r2SCAN meta-GGA gives interstitial Cu in amorphous Ru₅₀Zr₅₀ (seeded in the largest open-volume sites and relaxed, site-averaged) (remark: not checked against measurements; a learned potential made the glass) a solution energy (against bulk Cu) of 0.16 eV and a solution energy at the easiest hop's saddle (against bulk Cu) of 0.81 eV.
r2SCAN meta-GGA gives the bound vacancy–chlorine pair in Pd (Fm3̄m) (vacancy creation plus Cl insertion beside 12 Pd, HCl dissociating to supply Cl and give off H₂) (remark: not checked against measurements; run without spin, though r2SCAN would give the crystal moments) a solution energy (without zero-point energy) of 2.19 eV and a solution energy (with zero-point energy) of 2.16 eV.
r²SCAN+rVV10 gives one CO2 molecule in glassy SiO₂ (most favorable site in one cell, center to nearest glass atom 3.17 Å before insertion, shortest contact after insertion 3.04 Å for O–O) (remark: not checked against measurements; a learned potential made the glass) a solution energy (from the free gas, negative if bound) of -0.47 eV and a zero-point correction to the solution energy of 0.02 eV.
DD-PBE0 on r²SCAN geometries predicts that an extra Zn atom in amorphous LaAlO3 (charge +1, Fermi level at mid-gap, mean over cells' lowest sites) (remark: not checked against measurements; a learned potential made the glass) has a solution energy (against a free Zn atom) of -0.21 eV.
optB86b-vdW on r²SCAN geometries predicts that Co on C's site in TiC (Fm-3m) (remark: not checked against measurements) has a solution energy (against bulk Co and diamond) of 3.97 eV.
r2SCAN meta-GGA gives Co on Al's site in Al3Sc (Pm-3m) (rich limits set by the pure elements or spontaneous vacancies, ignoring other compounds) (remark: not checked against measurements) a solution energy (Al-rich, Co from bulk Co) of 0.31 eV and a solution energy (Sc-rich, Co from bulk Co) of -0.34 eV.
RPBE on r²SCAN geometries gives Ni on Zr's site in ZrN (Fm-3m) (remark: not checked against measurements) a solution energy (against bulk Ni and bulk Zr) of 3.51 eV.
RPBE on r²SCAN geometries gives an extra Cu atom in amorphous TiSi (relaxed from the largest voids, mean over sites) (remark: not checked against measurements; a learned potential made the glass) a solution energy (against bulk Cu) of 0.04 eV.